Simulation summary

According to r2SCAN, an O atom (bonded to 2 In and 1 Zn at 1.93 to 2.12 Å) in amorphous oxide of In and Zn in the atomic ratio 1:2 (quenched structure 7, no defects) (remark: such values missed their lab check; a learned potential made the glass; the sign means little, as η is near 1) has a ¹⁷O quadrupolar coupling constant C_Q of 5.19 MHz and an EFG tensor asymmetry of 0.95. At the HSE06 ΔSCF on r2SCAN+rVV10 geometries level, a Mo atom (in F6Mo; bonded to 6 F, and to O of the surface) of reacted MoF6 (split into F5MoO (with O from the slab, on Ga) and F (on Ga)) on hydroxylated β-Ga$_2$O$_3$(010) (5.8 terminal OH/nm², 5.8 bridging OH/nm²) (0.73 nm⁻² coverage) (remark: its lab check passed, but had no case like this; its calibration, in a metal, may not carry over; other products may be lower; less sure, as electrons probably drifted into a level that the hole pulls down; functionals disagree widely; less sure for a transition metal in a compound) shows a Mo 3d5/2 BE (vs. E$_{vac}$ of the adsorbate-free surface, one-point calibration to experiment) of 240.40 eV. At the binary-encounter-Bethe (BEB) theory on G0W0 levels//ωB97X-D3(BJ) level, gaseous SbMe2(OiPr) (name: isopropoxodimethylantimony) (remark: this method missed its lab check) shows a maximum of the total ionization cross section σ$_{ion}$(E) for electron collisions of 22.0 Å². According to HSE06, Mo$_{\mathrm{Al}}$ in wurtzite aluminium nitride (P6$_3$mc) (charge +2, spin 1/2, about Cs symmetry, nucleus: Al with 4 N at 1.86 to 1.96 Å, 3.08 Å from the atom with the most spin, mean of 2 alike) has a quadrupole coupling constant C$_Q$(²⁷Al) of 9.82 MHz, an asymmetry parameter of the electric-field-gradient (EFG) tensor of 0.41, a N↑ − N↓ in the atom's Voronoi cell of 0.007 electrons, a N$_s$↑ − N$_s$↓ in the atom's PAW sphere of 0.003 electrons, a N$_p$↑ − N$_p$↓ in the atom's PAW sphere of 0.003 electrons and a N$_d$↑ − N$_d$↓ in the atom's PAW sphere of 0.001 electrons. At the r2SCAN + SOC level, Mg$_3$Pt (P6$_3$cm) (relaxed using the r2SCAN functional) shows a ballistic conductance per unit area across the (0001) plane of 0.409 ×10¹⁵ S/m², a ballistic conductance per unit area across the (10$\bar{1}$0) plane of 0.468 ×10¹⁵ S/m², a ballistic conductance per unit area across the (11$\bar{2}$0) plane of 0.476 ×10¹⁵ S/m² and a ballistic conductance per unit area across the (10$\bar{1}$1) plane of 0.476 ×10¹⁵ S/m². At the r2SCAN+rVV10//rev-vdW-DF2 level, the reaction Ni(CH3C(O)CHC(CH2)O)(acac)* → Ni(acac)* + CH3C(O)CHC(CH2)O* on Ni/Si-terminated NiSi(010) (axes b < a < c) (acac: acetylacetonate) (remark: the same calculation in rev-vdW-DF2 missed its lab check; the surface itself rearranges; a lower path, on which other bonds change too, may exist) shows a forward barrier E$_a$,fwd, referenced to the adsorbed reactant of 0.28 eV. According to PBEsol on r2SCAN geometries, Cd diffusion by exchange with a vacancy in Ni$_2$Al$_3$ (P$\bar{3}$m1) (begun from Cd on an Ni site and an Ni vacancy, lowest pair configuration with Cd relocated to an Al site) (remark: not checked against measurements; the host rearranges differently round the pair and the lone vacancy) has a solute–vacancy binding enthalpy at 0 K (positive when the pair is bound) of 0.25 eV. At the r2SCAN level, Ti_i in a-SiCN:H ([H] = 39 at.%) (charge state +3, averaged over the lowest-energy site in each cell) (remark: this method missed its lab check; the glass is a bond-switching model) shows a d$_{NN}$ of Ti of 1.96 angstrom. At the LAK on r2SCAN geometries level, an O atom (bonded to 3 In and 1 Ga; 3.41 Å from the defect) at an O vacancy (charge 0; the missing O was bonded to 3 In; nearest metals In at 1.7 Å, In at 2.0 Å, In at 2.2 Å, In at 3.2 Å and In at 3.3 Å) in amorphous oxide of In and Ga in the atomic ratio 2:1 (remark: such values missed their lab check; a learned potential made the glass) shows a ¹⁷O quadrupolar coupling constant C_Q of 2.05 MHz. According to rev-vdW-DF2, atomic N adsorbed on Ir(111) precovered with 1.9 hfac per nm² (1.61 nm² cell, hfac: hexafluoroacetylacetonate) (remark: this method missed its lab check on clean surfaces; the clean surface's cell may differ in width) has a change in adsorption energy relative to the clean surface (positive = weaker binding) of 0.09 eV. At the LAK on r2SCAN geometries level, ZnTe (F-43m) with N replacing 3.12% of the Te atoms (5.6×10²⁰ cm⁻³) (ordered doping with neutral centers, lattice parameters constrained to undoped r2SCAN+rVV10 values, excluding spin-orbit coupling) (remark: not checked against measurements) shows a hole–dopant scattering potential (rms matrix element × cell volume) for states 0.52 Å⁻¹ apart and 0.21 eV from the band edge of 67 eV Å³. According to LC-ωPBE-D3(BJ)/SMD//B3LYP-D4, the aqueous reaction C6H5F3Si (SMILES F[Si](F)(F)c1ccccc1) + H2O → SiF3(OH) + C6H6 (SMILES c1ccccc1) (pure water as a continuum only, non-dissociated solutes at 1 mol/L) (remark: checked against only a few measurements) has a reaction Gibbs energy Δ$_r$G at 25 °C of -95.0 kJ/mol.